Computed values

HfMg (space group P-6m2, No. 187), face: (0 0 1) by r²SCAN+rVV10 → {0001} Wulff area fraction 30 %
Sc2CI (space group P6_3/mmc, No. 194), face: (0 0 1) by r²SCAN+rVV10 → {0001} Wulff area fraction 42 %